[DFT (r2SCAN)] Zn(NO3)2 (R-3): mh (∥ ab) = 6.2 m_0, c-axis hole effective mass = 5.3 m_0
[r²SCAN+rVV10] AgSe3I (Pmna): c-axis hole effective mass = 1.1 m_0, b-axis hole effective mass = 1.2 m_0, hole effective mass along a = 5.4 m_0
[DFT (r2SCAN)] LaZnAl11O19 (P63mc): mh (∥ ab) = 3.8 m_0, c-axis hole effective mass = 32 m_0
[r²SCAN+rVV10] K3LiU3S8 (R-3m): mh (∥ ab) = 4.9 m_0
[r²SCAN+rVV10] C20H16N6O8S2 (P-1): hole effective mass along a = 1.7 m_0
[DFT (r2SCAN)] LaScGeO5 (C2/c): effective mass of holes at 4° to the c-axis = 0.80 m_0, b-axis hole effective mass = 5.3 m_0, hole effective mass at 4 degrees from the direction perpendicular to the bc plane = 8.6 m_0
[r²SCAN+rVV10] K2CeSc2Se6 (C2/m): hole effective mass along a = 0.65 m_0, b-axis hole effective mass = 0.92 m_0, effective mass of holes along c* = 25 m_0
[DFT (r2SCAN)] LuYSi2O7 (C2): effective hole mass 5° away from the [10−1] direction = 2.0 m_0, effective hole mass 16° away from the [101] direction = 4.7 m_0, b-axis hole effective mass = 5.5 m_0
[r²SCAN+U] Y2MnHfO6 (P21/c): effective mass of holes at 2° to the a-axis = 6.0 m_0
[r²SCAN+rVV10] NaCSO3Cl3·H2O (P21/c): b-axis hole effective mass = 13 m_0, c-axis hole effective mass = 26 m_0, hole effective mass along a* = 49 m_0
[r²SCAN+rVV10] C10H20Br2GeS4 (P2/c): hole effective mass at 21 degrees from the direction perpendicular to the bc plane = 1.1 m_0, b-axis hole effective mass = 3.0 m_0, effective hole mass 3° away from the [10−1] direction = 4.3 m_0
[DFT (r2SCAN)] HgZn3O4 (Pmn21): hole effective mass along a = 1.1 m_0, b-axis hole effective mass = 1.7 m_0, c-axis hole effective mass = 2.6 m_0
[r²SCAN+rVV10] TlSe-type thallium indium sulfide: mh (∥ ab) = 0.43 m_0, c-axis hole effective mass = 1.9 m_0
[DFT (r2SCAN)] AuCrGeSe3 (Cmcm): hole effective mass along a = 0.61 m_0, b-axis hole effective mass = 0.69 m_0, c-axis hole effective mass = 1.5 m_0
[DFT (r2SCAN)] CuScSnSe2S (Cmcm): b-axis hole effective mass = 0.44 m_0, hole effective mass along a = 0.72 m_0, c-axis hole effective mass = 1.2 m_0
[r²SCAN+rVV10] Cs2BaPb2Se4 (C2/m): b-axis hole effective mass = 0.74 m_0, effective mass of holes at 14° to the a-axis = 1.1 m_0, mh at 14° to the (001) plane normal = 3.7 m_0